With DFT-HSE06, we obtain for an O vacancy near the interface of HfO2/SiO2 on Si(110) (3.5 Å into the amorphous HfO2 from interface 2, the first interface of SiO2 with HfO2, at a site bonded to 3 Hf) (remark: one site in one model; the defect moves or rebonds away from this site) a total spin magnetisation in charge state +2 of 0.00 μB and a closest Hf–Hf distance across the vacancy at charge +2 of 3.49 Å.